Calculated properties

Formula, System, Functional, Remark, Result
a-InGaZnO (In:Ga:Zn = 1:4:1), "O atom (of a hydroxyl; neighbours Ga at 1.84 Å (which has 4 O), Zn at 2.05 Å (4 O); H at 0.981 Å; 0.98 Å from the defect) at interstitial H (charge +1; as a hydroxyl; nearest metals Ga at 2.4 Å, Zn at 2.5 Å, Ga at 3.1 Å, Ga at 3.2 Å and Ga at 3.3 Å)", r2SCAN with a full core hole, such values missed their lab check; a learned potential made the glass; includes a lasting rearrangement of the glass, shift of the onset of the O K-edge absorption (relative to the same atom without the defect) 2.25 eV; shift of the centroid of the O K-edge absorption (relative to the same atom without the defect) 0.95 eV
amorphous In-Ga-Zn oxide (In:Ga:Zn = 2:1:1), "O atom (neighbours Zn at 1.98 Å (which has 4 O), In at 2.11 Å (6 O), In at 2.18 Å (6 O), In at 2.19 Å (5 O); 2.28 Å from the defect) at an O vacancy (charge +2; the missing O was bonded to 3 In and 1 Zn; nearest metals In at 2.2 Å, In at 2.4 Å, In at 2.4 Å, Zn at 2.9 Å and Ga at 3.5 Å)", r2SCAN with a full core hole, such values missed their lab check; a learned potential made the glass; includes a lasting rearrangement of the glass, shift of the onset of the O K-edge absorption (relative to the same atom without the defect) -0.02 eV; shift of the centroid of the O K-edge absorption (relative to the same atom without the defect) -0.19 eV
a-Ga2O3, O atom (of those within 4 Å) whose 1s level changes most at an O vacancy (charge 0), LAK with a full core hole on r2SCAN geometries, such values missed their lab check; a learned potential made the glass; some sites include a lasting rearrangement of the glass, "shift of the onset of the O K-edge absorption (relative to the same atom without the defect, mean over 33 sites) -0.36 eV; shift of the onset of the O K-edge absorption (relative to the same atom without the defect, lowest of 33 sites) -1.17 eV; shift of the onset of the O K-edge absorption (relative to the same atom without the defect, highest of 33 sites) 0.64 eV; scatter (1σ) of the shift of the onset of the O K-edge absorption (over 33 sites) 0.42 eV; shift of the onset of the O K-edge absorption (relative to the same atom without the defect, mean over the 28 sites where it's bonded to 3 Ga) -0.31 eV"
amorphous ternary oxide containing indium and gallium in a mole ratio of 1 to 5, "O atom (of a hydroxyl; neighbours Ga at 1.90 Å (which has 4 O), Ga at 2.06 Å (5 O); H at 0.977 Å; 0.98 Å from the defect) at interstitial H (charge +1; as a hydroxyl; nearest metals Ga at 2.4 Å, Ga at 2.6 Å, Ga at 2.9 Å, Ga at 2.9 Å and In at 3.1 Å)", LAK with a full core hole on r2SCAN geometries, such values missed their lab check; a learned potential made the glass; includes a lasting rearrangement of the glass, shift of the onset of the O K-edge absorption (relative to the same atom without the defect) 2.30 eV; shift of the centroid of the O K-edge absorption (relative to the same atom without the defect) 1.24 eV
a-InGaZnO (In:Ga:Zn = 1:3:2), O atom (of those within 4 Å) whose 1s level changes most at an O vacancy (charge 0), r2SCAN with a full core hole, such values missed their lab check; a learned potential made the glass; some sites include a lasting rearrangement of the glass, "shift of the onset of the O K-edge absorption (relative to the same atom without the defect, mean over the 4 sites where it's bonded to 1 In, 2 Ga and 1 Zn) -0.50 eV; shift of the onset of the O K-edge absorption (relative to the same atom without the defect, mean over the 3 sites where it's bonded to 1 In, 1 Ga and 1 Zn) -0.13 eV; shift of the centroid of the O K-edge absorption (relative to the same atom without the defect, mean over 32 sites) 0.02 eV; shift of the centroid of the O K-edge absorption (relative to the same atom without the defect, lowest of 32 sites) -0.41 eV; shift of the centroid of the O K-edge absorption (relative to the same atom without the defect, highest of 32 sites) 0.51 eV"
low-density a-InGaZnO4 (ρ = 5.53 g/cm³), "O atom (of a hydroxyl; neighbours Zn at 1.97 Å (which has 4 O), Ga at 2.21 Å (5 O), In at 2.25 Å (6 O); H at 0.968 Å; 0.97 Å from the defect) at interstitial H (charge +1; as a hydroxyl; nearest metals Zn at 2.5 Å, Ga at 2.7 Å, In at 2.8 Å, Zn at 2.9 Å and Zn at 3.0 Å)", LAK with a full core hole on r2SCAN geometries, such values missed their lab check; a learned potential made the glass, shift of the onset of the O K-edge absorption (relative to the same atom without the defect) 1.82 eV; shift of the centroid of the O K-edge absorption (relative to the same atom without the defect) 0.61 eV
amorphous ternary oxide containing indium and zinc in a mole ratio of 2 to 1, "O atom (neighbours In at 2.13 Å (which has 5 O), In at 2.22 Å (5 O), In at 2.25 Å (5 O), In at 2.31 Å (6 O); 2.76 Å from the defect) at an O vacancy (charge +2; the missing O was bonded to 3 In; nearest metals In at 2.2 Å, In at 2.2 Å, In at 2.8 Å, In at 3.3 Å and In at 3.6 Å)", LAK with a full core hole on r2SCAN geometries, such values missed their lab check; a learned potential made the glass; includes a lasting rearrangement of the glass, shift of the onset of the O K-edge absorption (relative to the same atom without the defect) -0.49 eV; shift of the centroid of the O K-edge absorption (relative to the same atom without the defect) 0.03 eV
a-InGaZnO (In:Ga:Zn = 10:1:1), "O atom (neighbours In at 2.01 Å (which has 5 O), In at 2.08 Å (6 O); 3.85 Å from the defect) at an O vacancy (charge +2; the missing O was bonded to 2 In and 1 Ga; nearest metals Ga at 1.3 Å, In at 2.4 Å, In at 2.5 Å, Zn at 2.9 Å and In at 3.3 Å)", r2SCAN with half a core hole, such values missed their lab check; a learned potential made the glass; includes a lasting rearrangement of the glass, shift of the onset of the O K-edge absorption (relative to the same atom without the defect) -0.99 eV; shift of the centroid of the O K-edge absorption (relative to the same atom without the defect) -0.34 eV
a-InGaZnO (In:Ga:Zn = 5:1:6), "O atom (neighbours Zn at 1.95 Å (which has 4 O), Zn at 1.98 Å (4 O), In at 2.13 Å (5 O), Zn at 2.21 Å (4 O); 2.35 Å from the defect) at an O vacancy (charge +2; the missing O was bonded to 2 In and 2 Zn; nearest metals In at 2.2 Å, Zn at 2.5 Å, Zn at 2.5 Å, Zn at 2.9 Å and Zn at 3.2 Å)", r2SCAN with half a core hole, such values missed their lab check; a learned potential made the glass; includes a lasting rearrangement of the glass, shift of the onset of the O K-edge absorption (relative to the same atom without the defect) -0.56 eV; shift of the centroid of the O K-edge absorption (relative to the same atom without the defect) -0.61 eV
a-InGaZnO (In:Ga:Zn = 2:3:1), "O atom (of a hydroxyl; neighbours Ga at 1.96 Å (which has 5 O), Ga at 2.09 Å (5 O), In at 2.19 Å (6 O); H at 0.989 Å; 0.99 Å from the defect) at interstitial H (charge +1; as a hydroxyl; nearest metals Ga at 2.6 Å, Ga at 2.6 Å, In at 2.7 Å, Zn at 2.8 Å and Ga at 2.8 Å)", LAK with a full core hole on r2SCAN geometries, such values missed their lab check; a learned potential made the glass; includes a lasting rearrangement of the glass, shift of the onset of the O K-edge absorption (relative to the same atom without the defect) 2.19 eV; shift of the centroid of the O K-edge absorption (relative to the same atom without the defect) 1.38 eV
amorphous Ga-Zn oxide (Ga:Zn = 1:1), "O atom (of a hydroxyl; neighbours Ga at 1.85 Å (which has 4 O), Ga at 1.88 Å (4 O); H at 1.028 Å; 1.03 Å from the defect) at interstitial H (charge +1; as a hydroxyl; nearest metals Ga at 2.4 Å, Ga at 2.5 Å, Ga at 2.5 Å, Zn at 2.6 Å and Zn at 2.7 Å)", LAK with a full core hole on r2SCAN geometries, such values missed their lab check; a learned potential made the glass, shift of the onset of the O K-edge absorption (relative to the same atom without the defect) 2.57 eV; shift of the centroid of the O K-edge absorption (relative to the same atom without the defect) 1.48 eV
amorphous In-Ga oxide (In:Ga = 2:1), "O atom (neighbours Ga at 1.81 Å (which has 4 O), In at 2.13 Å (5 O), In at 2.15 Å (7 O); 2.25 Å from the defect) at an O vacancy (charge +2; the missing O was bonded to 2 In and 2 Ga; nearest metals Ga at 2.2 Å, In at 2.6 Å, In at 2.7 Å, Ga at 2.7 Å and Ga at 3.4 Å)", LAK with a full core hole on r2SCAN geometries, such values missed their lab check; a learned potential made the glass, shift of the onset of the O K-edge absorption (relative to the same atom without the defect) -0.06 eV; shift of the centroid of the O K-edge absorption (relative to the same atom without the defect) -0.49 eV
a-InGaZnO (In:Ga:Zn = 2:2:1), hydroxyl's O at interstitial H (charge +1), LAK with a full core hole on r2SCAN geometries, such values missed their lab check; a learned potential made the glass; some sites include a lasting rearrangement of the glass, "shift of the onset of the O K-edge absorption (relative to the same atom without the defect, mean over the 3 sites where it's bonded to 2 In and 1 Ga) 2.09 eV; shift of the onset of the O K-edge absorption (relative to the same atom without the defect, mean over the 4 sites where it's bonded to 2 In and 1 Zn) 2.16 eV; shift of the onset of the O K-edge absorption (relative to the same atom without the defect, mean over the 4 sites where it's bonded to 3 In) 1.93 eV; shift of the onset of the O K-edge absorption (relative to the same atom without the defect, mean over the 5 sites where it's bonded to 1 In and 1 Ga) 1.34 eV; shift of the onset of the O K-edge absorption (relative to the same atom without the defect, mean over the 4 sites where it's bonded to 1 In, 1 Ga and 1 Zn) 2.04 eV; shift of the onset of the O K-edge absorption (relative to the same atom without the defect, mean over the 3 sites where it's bonded to 1 In and 1 Zn) 1.84 eV"
a-InGaZnO (In:Ga:Zn = 5:1:3), "O atom (of a hydroxyl; neighbours In at 2.11 Å (which has 6 O), Zn at 2.13 Å (5 O); H at 1.008 Å; 1.01 Å from the defect) at interstitial H (charge +1; as a hydroxyl; nearest metals In at 2.5 Å, In at 2.6 Å, Zn at 2.6 Å, In at 2.7 Å and Zn at 2.7 Å)", r2SCAN with a full core hole, such values missed their lab check; a learned potential made the glass, shift of the onset of the O K-edge absorption (relative to the same atom without the defect) 1.75 eV; shift of the centroid of the O K-edge absorption (relative to the same atom without the defect) 1.46 eV
amorphous ternary oxide containing gallium and zinc in a mole ratio of 1 to 2, "O atom (neighbours Ga at 1.86 Å (which has 4 O), Zn at 2.01 Å (4 O), Zn at 2.01 Å (4 O), Zn at 2.18 Å (4 O); 2.73 Å from the defect) at an O vacancy (charge +2; the missing O was bonded to 4 Zn; nearest metals Zn at 2.1 Å, Zn at 2.4 Å, Zn at 2.5 Å, Zn at 2.9 Å and Ga at 3.0 Å)", r2SCAN with half a core hole, such values missed their lab check; a learned potential made the glass; includes a lasting rearrangement of the glass, shift of the onset of the O K-edge absorption (relative to the same atom without the defect) -0.69 eV; shift of the centroid of the O K-edge absorption (relative to the same atom without the defect) -0.15 eV
a-InGaZnO (In:Ga:Zn = 2:1:2), "O atom (neighbours Zn at 1.97 Å (which has 4 O), In at 2.05 Å (4 O), In at 2.17 Å (6 O), Zn at 2.44 Å (5 O); 2.22 Å from the defect) at an O vacancy (charge +2; the missing O was bonded to 2 In, 1 Ga and 1 Zn; nearest metals Zn at 2.0 Å, Ga at 2.5 Å, In at 2.6 Å, In at 2.7 Å and Ga at 2.8 Å)", LAK with a full core hole on r2SCAN geometries, such values missed their lab check; a learned potential made the glass, shift of the onset of the O K-edge absorption (relative to the same atom without the defect) -0.37 eV; shift of the centroid of the O K-edge absorption (relative to the same atom without the defect) -0.49 eV
amorphous ternary oxide containing gallium and zinc in a mole ratio of 1 to 5, "O atom (neighbours Zn at 1.77 Å (which has 2 O), Zn at 1.91 Å (4 O), Zn at 1.92 Å (4 O); 3.07 Å from the defect) at an O vacancy (charge +2; the missing O was bonded to 1 Ga and 2 Zn; nearest metals Ga at 1.8 Å, Zn at 2.1 Å, Zn at 2.5 Å, Zn at 3.2 Å and Zn at 3.6 Å)", LAK with a full core hole on r2SCAN geometries, such values missed their lab check; a learned potential made the glass, shift of the onset of the O K-edge absorption (relative to the same atom without the defect) -0.53 eV; shift of the centroid of the O K-edge absorption (relative to the same atom without the defect) 0.09 eV
amorphous ternary oxide containing indium and zinc in a mole ratio of 1 to 2, "O atom (of a hydroxyl; neighbours Zn at 2.03 Å (which has 5 O), Zn at 2.05 Å (4 O), In at 2.26 Å (6 O); H at 0.969 Å; 0.97 Å from the defect) at interstitial H (charge +1; as a hydroxyl; nearest metals Zn at 2.4 Å, Zn at 2.4 Å, Zn at 2.5 Å, Zn at 2.6 Å and In at 2.8 Å)", LAK with a full core hole on r2SCAN geometries, such values missed their lab check; a learned potential made the glass, shift of the onset of the O K-edge absorption (relative to the same atom without the defect) 1.31 eV; shift of the centroid of the O K-edge absorption (relative to the same atom without the defect) 0.82 eV
amorphous In-Zn oxide (In:Zn = 1:5), "O atom (of a hydroxyl; neighbours Zn at 2.01 Å (which has 4 O), Zn at 2.10 Å (4 O), In at 2.15 Å (5 O); H at 0.997 Å; 1.0 Å from the defect) at interstitial H (charge +1; as a hydroxyl; nearest metals Zn at 2.4 Å, Zn at 2.4 Å, Zn at 2.5 Å, Zn at 2.6 Å and Zn at 2.7 Å)", LAK with a full core hole on r2SCAN geometries, such values missed their lab check; a learned potential made the glass; includes a lasting rearrangement of the glass, shift of the onset of the O K-edge absorption (relative to the same atom without the defect) 2.10 eV; shift of the centroid of the O K-edge absorption (relative to the same atom without the defect) 1.42 eV
a-InGaZnO (In:Ga:Zn = 1:3:6), hydroxyl's O at interstitial H (charge +1), LAK with a full core hole on r2SCAN geometries, such values missed their lab check; a learned potential made the glass; some sites aren't minima in HSE06; some sites include a lasting rearrangement of the glass, "shift of the onset of the O K-edge absorption (relative to the same atom without the defect, mean over 31 sites) 1.85 eV; shift of the onset of the O K-edge absorption (relative to the same atom without the defect, lowest of 31 sites) 0.60 eV; shift of the onset of the O K-edge absorption (relative to the same atom without the defect, highest of 31 sites) 2.36 eV; scatter (1σ) of the shift of the onset of the O K-edge absorption (over 31 sites) 0.40 eV; shift of the onset of the O K-edge absorption (relative to the same atom without the defect, mean over the 7 sites where it's bonded to 1 Ga and 1 Zn) 1.64 eV; shift of the onset of the O K-edge absorption (relative to the same atom without the defect, mean over the 3 sites where it's bonded to 1 Ga and 2 Zn) 1.79 eV"
amorphous In-Ga-Zn oxide (In:Ga:Zn = 1:1:2), "O atom (neighbours Zn at 1.86 Å (which has 3 O), Ga at 1.87 Å (4 O), Ga at 1.89 Å (4 O); 3.33 Å from the defect) at an O vacancy (charge +2; the missing O was bonded to 2 In and 1 Ga; nearest metals In at 2.3 Å, In at 2.3 Å, Ga at 3.2 Å, Ga at 3.3 Å and Ga at 3.3 Å)", r2SCAN with a full core hole, such values missed their lab check; a learned potential made the glass; includes a lasting rearrangement of the glass, shift of the onset of the O K-edge absorption (relative to the same atom without the defect) -0.09 eV; shift of the centroid of the O K-edge absorption (relative to the same atom without the defect) 0.01 eV
amorphous Ga-Zn oxide (Ga:Zn = 5:1), "O atom (neighbours Ga at 1.80 Å (which has 4 O), Ga at 1.82 Å (5 O), Zn at 2.09 Å (5 O); 3.04 Å from the defect) at an O vacancy (charge +2; the missing O was bonded to 3 Ga; nearest metals Ga at 2.6 Å, Ga at 2.7 Å, Ga at 2.8 Å, Ga at 3.0 Å and Ga at 3.4 Å)", r2SCAN with a full core hole, such values missed their lab check; a learned potential made the glass, shift of the onset of the O K-edge absorption (relative to the same atom without the defect) -0.30 eV; shift of the centroid of the O K-edge absorption (relative to the same atom without the defect) 0.40 eV
a-InGaZnO (In:Ga:Zn = 2:1:3), "O atom (of a hydroxyl; neighbours Zn at 2.03 Å (which has 4 O), In at 2.16 Å (5 O), In at 2.41 Å (6 O); H at 1.019 Å; 1.02 Å from the defect) at interstitial H (charge +1; as a hydroxyl; nearest metals Zn at 2.4 Å, Zn at 2.4 Å, In at 2.7 Å, In at 2.8 Å and In at 2.8 Å)", LAK with a full core hole on r2SCAN geometries, such values missed their lab check; a learned potential made the glass, shift of the onset of the O K-edge absorption (relative to the same atom without the defect) 1.70 eV; shift of the centroid of the O K-edge absorption (relative to the same atom without the defect) 1.43 eV
amorphous ternary oxide containing indium and gallium in a mole ratio of 1 to 2, "O atom (neighbours Ga at 1.84 Å (which has 4 O), Ga at 1.91 Å (4 O), Ga at 1.94 Å (3 O); 2.43 Å from the defect) at an O vacancy (charge 0; the missing O was bonded to 2 In and 1 Ga; nearest metals Ga at 1.4 Å, In at 2.1 Å, In at 2.5 Å, Ga at 2.9 Å and Ga at 3.3 Å)", r2SCAN with half a core hole, such values missed their lab check; a learned potential made the glass, shift of the onset of the O K-edge absorption (relative to the same atom without the defect) 0.19 eV; shift of the centroid of the O K-edge absorption (relative to the same atom without the defect) -0.25 eV
a-InGaZnO (In:Ga:Zn = 4:1:1), "O atom (neighbours In at 2.03 Å (which has 5 O), In at 2.11 Å (5 O), In at 2.19 Å (4 O); 2.59 Å from the defect) at an O vacancy (charge +2; the missing O was bonded to 3 In; nearest metals In at 2.3 Å, In at 2.5 Å, In at 2.8 Å, In at 3.0 Å and In at 3.1 Å)", r2SCAN with a full core hole, such values missed their lab check; a learned potential made the glass, shift of the onset of the O K-edge absorption (relative to the same atom without the defect) -0.06 eV; shift of the centroid of the O K-edge absorption (relative to the same atom without the defect) -0.29 eV
amorphous In-Ga-Zn oxide (In:Ga:Zn = 3:1:1), "O atom (of a hydroxyl; neighbours In at 2.10 Å (which has 6 O), In at 2.11 Å (5 O), In at 2.25 Å (6 O); H at 0.991 Å; 0.99 Å from the defect) at interstitial H (charge +1; as a hydroxyl; nearest metals In at 2.3 Å, In at 2.6 Å, In at 2.7 Å, In at 2.9 Å and In at 3.3 Å)", r2SCAN with a full core hole, such values missed their lab check; a learned potential made the glass; includes a lasting rearrangement of the glass, shift of the onset of the O K-edge absorption (relative to the same atom without the defect) 2.31 eV; shift of the centroid of the O K-edge absorption (relative to the same atom without the defect) 1.13 eV
amorphous In-Ga-Zn oxide (In:Ga:Zn = 1:2:1), "O atom (of a hydroxyl; neighbours Ga at 1.90 Å (which has 4 O), Ga at 1.95 Å (5 O); H at 0.967 Å; 0.97 Å from the defect) at interstitial H (charge +1; as a hydroxyl; nearest metals Ga at 2.4 Å, Ga at 2.5 Å, Zn at 2.9 Å, In at 3.1 Å and Ga at 3.2 Å)", r2SCAN with a full core hole, such values missed their lab check; a learned potential made the glass, shift of the onset of the O K-edge absorption (relative to the same atom without the defect) 1.55 eV; shift of the centroid of the O K-edge absorption (relative to the same atom without the defect) 1.06 eV
amorphous ternary oxide containing indium and zinc in a mole ratio of 1 to 3, "O atom (neighbours Zn at 1.89 Å (which has 3 O), Zn at 1.95 Å (4 O), Zn at 1.97 Å (5 O), In at 2.14 Å (5 O); 2.17 Å from the defect) at an O vacancy (charge 0; the missing O was bonded to 1 In and 3 Zn; nearest metals In at 1.7 Å, Zn at 1.8 Å, Zn at 2.1 Å, Zn at 2.5 Å and In at 3.3 Å)", r2SCAN with a full core hole, such values missed their lab check; a learned potential made the glass; it may ionize in a larger cell, shift of the onset of the O K-edge absorption (relative to the same atom without the defect) 0.19 eV; shift of the centroid of the O K-edge absorption (relative to the same atom without the defect) 0.13 eV
amorphous In-Ga oxide (In:Ga = 3:1), "O atom (of a hydroxyl; neighbours In at 2.24 Å (which has 6 O), In at 2.28 Å (5 O), In at 2.33 Å (6 O); H at 1.004 Å; 1.0 Å from the defect) at interstitial H (charge +1; as a hydroxyl; nearest metals In at 2.6 Å, In at 2.6 Å, In at 2.6 Å, In at 2.8 Å and In at 3.2 Å)", r2SCAN with half a core hole, such values missed their lab check; a learned potential made the glass; includes a lasting rearrangement of the glass, shift of the onset of the O K-edge absorption (relative to the same atom without the defect) 1.56 eV; shift of the centroid of the O K-edge absorption (relative to the same atom without the defect) 1.51 eV
a-InGaZnO (In:Ga:Zn = 3:2:1), "O atom (of a hydroxyl; neighbours Ga at 1.99 Å (which has 5 O), In at 2.25 Å (6 O), In at 2.28 Å (6 O); H at 1.008 Å; 1.01 Å from the defect) at interstitial H (charge +1; as a hydroxyl; nearest metals In at 2.6 Å, In at 2.6 Å, Ga at 2.6 Å, Ga at 2.7 Å and In at 3.0 Å)", r2SCAN with a full core hole, such values missed their lab check; a learned potential made the glass, shift of the onset of the O K-edge absorption (relative to the same atom without the defect) 1.92 eV; shift of the centroid of the O K-edge absorption (relative to the same atom without the defect) 0.92 eV
amorphous ternary oxide containing indium and gallium in a mole ratio of 1 to 1, "O atom (neighbours Ga at 1.83 Å (which has 4 O), Ga at 1.92 Å (4 O), Ga at 1.96 Å (3 O); 3.3 Å from the defect) at an O vacancy (charge 0; the missing O was bonded to 3 In and 1 Ga; nearest metals Ga at 1.6 Å, In at 2.1 Å, In at 2.6 Å, In at 2.6 Å and Ga at 3.6 Å)", r2SCAN with half a core hole, such values missed their lab check; a learned potential made the glass, shift of the onset of the O K-edge absorption (relative to the same atom without the defect) -0.48 eV; shift of the centroid of the O K-edge absorption (relative to the same atom without the defect) -0.11 eV
a-In2O3, "O atom (of a hydroxyl; neighbours In at 2.22 Å (which has 5 O), In at 2.30 Å (6 O), In at 2.38 Å (6 O); H at 0.980 Å; 0.98 Å from the defect) at interstitial H (charge +1; as a hydroxyl; nearest metals In at 2.4 Å, In at 2.6 Å, In at 2.7 Å, In at 2.9 Å and In at 3.0 Å)", r2SCAN with a full core hole, such values missed their lab check; a learned potential made the glass, shift of the onset of the O K-edge absorption (relative to the same atom without the defect) 2.16 eV; shift of the centroid of the O K-edge absorption (relative to the same atom without the defect) 1.06 eV